First-principles data

| compound | symmetry | case | method | remark | ⁹¹Zr hyperfine interaction tensor eigenvalue closest to zero [MHz] | zirconium-91 principal hyperfine coupling (intermediate in magnitude) [MHz] | ⁹¹Zr hyperfine interaction tensor eigenvalue of greatest magnitude [MHz] |
|---|---|---|---|---|---|---|---|
| monoclinic ZrO2 | P21/c | Al on Zr's site next to Al on Zr's site, charge -1, spin 1/2, about C1 symmetry, nucleus: Zr with 7 O at 2.03 to 2.33 Å, 2.22 Å from the atom with the most spin | HSE06 hybrid DFT | this charge is never the stable one; the isotropic part is numerically unsure by about 3 MHz; the isotropic part lacks core polarization | 0.68 | 1.25 | -3.74 |
| ordered Hf0.5Zr0.5O2 | Pc | La_Hf defect, polar orthorhombic phase, Hf and Zr in alternate (001) planes, charge +2, spin 3/2, about C1 symmetry, nucleus: Zr with 7 O at 2.03 to 2.28 Å, 8.26 Å from the atom with the most spin | HSE06 hybrid DFT | a lower, rearranged state exists; the defect's images may have set the spin's place; the isotropic part is numerically unsure by about 3 MHz; the isotropic part lacks core polarization | -2.96 | -3.02 | -8.51 |